Simulation summary

* TiN (100), bare, reaction Ru(cymene)(chd) → Ru(chd)* + cymene* (Ru(cymene)(chd) = (1,3-cyclohexadiene)(p-cymene)ruthenium) at a full inhibitor layer of acetic acid (bound by AcOH → C2H3O2* + ½ H2; 5.6 per nm²), surface cell area 1.78 nm²: r2SCAN+rVV10 (remark: not checked against measurements; a surface atom is drawn up, over an unknown barrier; from a constrained structure, not a true saddle; its electronic state is in doubt; the inhibitors move aside, over an unknown barrier) ΔETS (vs. separated reactants) 5.47 eV, ETS − EIS, with the adsorbed state as initial state (IS) 6.15 eV, ETS(inhibited) − ETS(uninhibited), each at its best site 5.65 eV
* clean Ru(0001), reaction C8H18O3P* + H2O → OctPO3H2 + OH* at a full inhibitor layer of octylphosphonic acid (bound by OctPO3H2 → PC8H18O3* + ½ H2; 5.7 per nm²), surface cell area 1.57 nm²: r2SCAN+rVV10 (remark: this method missed its lab check on layers' densities and losses; a higher saddle may lie on the way; other bonds change too) ΔETS (vs. separated reactants) 2.69 eV
* amorphous HfO2 with 6.7×10¹⁴ OH/cm², reaction [C2H5S2]* + HfCl4 → Cl* + [C2H5S2]HfCl3 at a full inhibitor layer of 1,2-ethanedithiol (bound by ethanedithiol + OH* → C2H5S2* + H2O; 3.3 per nm²), surface cell area 1.19 nm²: r2SCAN+rVV10 (remark: not checked against measurements; an unconfirmed saddle; one patch of a glass that a learned potential made) ΔETS (vs. separated reactants) -0.60 eV, ETS − EIS, with the adsorbed state as initial state (IS) 0.54 eV
* clean Cu(111), reaction RuCpEt(CO)2 → Ru(C5H5)Et(CO)* + CO* (RuCpEt(CO)2 = dicarbonyl(cyclopentadienyl)(ethyl)ruthenium) at a full inhibitor layer of butanethiol (bound by BuSH → C4H9S* + ½ H2; 6.1 per nm²), surface cell area 1.48 nm²: optB88-vdW//r2SCAN+rVV10 (remark: not checked against measurements; a surface atom is drawn up, over an unknown barrier; from a constrained structure, not a true saddle; its electronic state is in doubt) ΔETS (vs. separated reactants) 3.10 eV, ETS − EIS, with the adsorbed state as initial state (IS) 3.65 eV, ETS(inhibited) − ETS(uninhibited), each at its best site 3.33 eV
* NiAl (110), bare, reaction MoO2Cl2 → MoO2Cl* + Cl* at a full inhibitor layer of butanethiol (bound by BuSH → C4H9S* + ½ H2; 6.5 per nm²), surface cell area 0.92 nm²: rev-vdW-DF2//r2SCAN+rVV10 (remark: not checked against measurements; an inhibitor lifts off the surface, over an unknown barrier; from a constrained structure, not a true saddle; includes a rearrangement of the surface; the inhibitors move aside, over an unknown barrier; the top may be a constrained point on the way into the layer) ΔETS (vs. separated reactants) 0.69 eV, ETS − EIS, with the adsorbed state as initial state (IS) 1.24 eV, ETS(inhibited) − ETS(uninhibited), each at its best site 2.87 eV
* amorphous Al2O3 with 7.2×10¹⁴ OH/cm², reaction [C6H6N]* + GaCl3 → Cl* + [C6H6N]GaCl2 at a full inhibitor layer of aniline (bound by aniline + OH* → C6H6N* + H2O; 4.5 per nm²), less one molecule per cell,, surface cell area 1.11 nm²: ωB97M-V//r2SCAN+rVV10 (remark: not checked against measurements; from a constrained structure, not a true saddle; one patch of a glass that a learned potential made; the slab has a lower form) ΔETS (vs. separated reactants) -0.49 eV, ETS − EIS, with the adsorbed state as initial state (IS) 0.78 eV
* clean W(110), reaction [C8H17S]* + HfCl4 → Cl* + [C8H17S]HfCl3 at a full inhibitor layer of 1-octanethiol (bound by OctSH → C8H17S* + ½ H2; 6.1 per nm²), surface cell area 1.48 nm²: r2SCAN+rVV10 (remark: not checked against measurements; the top may be a constrained point on the way into the layer) ΔETS (vs. separated reactants) 4.78 eV
* Si0.5Ge0.5(100) surface with each dimer's Si bearing OH and its Ge bearing H, on alternate sides of the dimer row, reaction Ge-H* + MoOCl4 → Ge-Cl* + MoHOCl3, surface cell area 1.22 nm²: HSE06-D3(BJ)//r2SCAN+rVV10 (remark: r2SCAN+rVV10 missed its lab check on barriers; one random arrangement of the alloy) ΔETS (vs. separated reactants) -0.85 eV
* amorphous SiO2 with 4.1×10¹⁴ OH/cm², reaction O-H* + MoCl5 → O-MoCl4* + HCl at a full inhibitor layer of (dimethylamino)dimethyl(3,3,3-trifluoropropyl)silane (bound by SiMe2(C2H4CF3)(NMe2) + H* → SiC5H10F3* + C2H7N; 2.1 per nm²), surface cell area 1.45 nm²: optB88-vdW//r2SCAN+rVV10 (remark: not checked against measurements; an unconfirmed saddle; one patch of a glass that a learned potential made; the slab has a lower form) ΔETS (vs. separated reactants) 0.38 eV, ETS − EIS, with the adsorbed state as initial state (IS) 1.19 eV, ETS(inhibited) − ETS(uninhibited), each at its best site 1.00 eV
* clean Mo(110), reaction InCp → In* + C5H5* (InCp = (cyclopentadienyl)indium) at a full inhibitor layer of (dimethylamino)trimethylsilane (bound by SiMe3(NMe2) → SiC5H14N* + ½ H2; 2.0 per nm²), surface cell area 1.54 nm²: rev-vdW-DF2//r2SCAN+rVV10 (remark: not checked against measurements; a higher saddle may lie on the way; from a constrained structure, not a true saddle; the inhibitors move aside, over an unknown barrier; the top may be a constrained point on the way into the layer) ΔETS (vs. separated reactants) 0.23 eV, ETS(inhibited) − ETS(uninhibited), each at its best site 2.53 eV
* bare Rh(111), reaction MoCl5 → MoCl4* + Cl* at a full inhibitor layer of (dimethylamino)trimethylsilane (bound by SiMe3(NMe2) → SiC5H14N* + ½ H2; 2.0 per nm²), 0.99 nm² cell: optB88-vdW//r2SCAN+rVV10 (remark: not checked against measurements; an unconfirmed saddle; its electronic state is in doubt; r2SCAN+rVV10's magnetism here may be an artefact; the inhibitors move aside, over an unknown barrier) ΔETS (vs. separated reactants) -3.07 eV, ETS − EIS, with the adsorbed state as initial state (IS) 0.38 eV, ETS(inhibited) − ETS(uninhibited), each at its best site 1.01 eV
* amorphous Si3N4 with 4.3 NH2 and 4.3 NH per nm², reaction N-H* + Hf(NMe2)4 → N-Hf(NMe2)3* + HNMe2 (Hf(NMe2)4 = tetrakis(dimethylamido)hafnium) at a full inhibitor layer of pinacolborane (bound by HBpin + H* → BC6H12O2* + H2; 1.7 per nm²), less one molecule per cell,, 1.16 nm² cell: ωB97M-V//r2SCAN+rVV10 (remark: not checked against measurements; its edge-sharing tetrahedra may be unusually reactive; one patch of a glass that a learned potential made; the slab has a lower form) ΔETS (vs. separated reactants) -1.22 eV, ETS(inhibited) − ETS(uninhibited), each at its best site -0.23 eV, ΔE, separated reactants → adsorbed products -1.44 eV, overall reaction energy, separated reactants to separated products -0.72 eV
* OH-terminated disordered RuO2 layer on Ru(0001) at 3.8 OH/nm², modelling native ruthenium oxide, reaction O-H* + Ru(EtCp)2 → O-Ru(EtCp)* + EtCpH (Ru(EtCp)2 = bis(ethylcyclopentadienyl)ruthenium) at a full inhibitor layer of butanethiol (bound by BuSH + OH* → C4H9S* + H2O; 3.8 per nm²), less one molecule per cell,, surface cell area 1.57 nm²: r2SCAN+rVV10 (remark: not checked against measurements; a spectator ligand has slipped on or left its metal; an unconfirmed saddle; its electronic state is in doubt; one patch of a glass that a learned potential made; the reference layer relaxed to a lower form) ΔETS (vs. separated reactants) 2.83 eV, ETS(inhibited) − ETS(uninhibited), each at its best site 2.55 eV
* hydroxylated hexagonal La2O3(0001), with 10.0 OH per nm², reaction MoCl5 → MoCl4* + Cl* at a full inhibitor layer of aniline (bound by aniline + OH* → C6H6N* + H2O; 3.3 per nm²), less one molecule per cell,, 1.20 nm² cell: r2SCAN+rVV10 (remark: not checked against measurements; a surface atom is drawn up, over an unknown barrier; from a constrained structure, not a true saddle; other bonds change too; the slab has a lower form; the surface has many forms, and lower ones may exist) ΔETS (vs. separated reactants) -2.89 eV, ETS(inhibited) − ETS(uninhibited), each at its best site 1.30 eV
* amorphous MoO3 slab with a surface OH density of 4.1 per nm², modeling the native oxide on molybdenum, reaction O-H* + HfCl4 → O-HfCl3* + HCl at a full inhibitor layer of bis(dimethylamino)dimethylsilane (bound by SiMe2(NMe2)2 + H* → SiC4H12N* + C2H7N; 2.0 per nm²), less one molecule per cell,, surface cell area 1.46 nm²: optB88-vdW//r2SCAN+rVV10 (remark: not checked against measurements; an unconfirmed saddle; one patch of a glass that a learned potential made) ΔETS (vs. separated reactants) -0.74 eV, ETS − EIS, with the adsorbed state as initial state (IS) 0.53 eV, ETS(inhibited) − ETS(uninhibited), each at its best site -0.08 eV
* native oxide of Co metal (wurtzite CoO(0001) model, 5.7 bridging OH groups per nm²), reaction O-H* + Mo(C6H6)2 → O-Mo(C6H6)(C6H6·H)*, surface cell area 1.40 nm²: HSE06-D3(BJ)//r2SCAN+rVV10 (remark: r2SCAN+rVV10 missed its lab check on barriers; a lower path may exist; a structure isn't fully relaxed) ΔETS (vs. separated reactants) 1.06 eV